TaRh2Ni intermetallic (space group I4/mmm) | r2SCAN meta-GGA | energy of formation -0.5 eV per atom
Cd8Se7Te (space group Pm), neutral Se vacancy (site 2 of 5), 32-atom supercell, referenced to the pure elements | DFT (PBEsol) | defect formation energy 2.8 eV